Task: estimate the r2SCAN+rVV10 result for ZrO₂-TiO₂-Nb₂O₅ glass (42 mol% TiO₂ and 10.5 mol% Nb₂O₅, balance ZrO₂) (remark: a learned potential made the glass).
Answer: harmonic heat capacity at 100 K 0.198 kJ/(kg K), harmonic heat capacity at 150 K 0.315 kJ/(kg K), harmonic heat capacity at 200 K 0.407 kJ/(kg K), harmonic heat capacity at 250 K 0.476 kJ/(kg K), harmonic heat capacity at 300 K 0.527 kJ/(kg K) and harmonic heat capacity at 400 K 0.592 kJ/(kg K)